Computed values

Formula & Space group & Method & ΔE_f [eV atom⁻¹] \\
\hline
Nb9Se & Cmcm & r2SCAN meta-GGA & -0.14 \\
double perovskite YNMO & - & GGA-PBE & -2.48 \\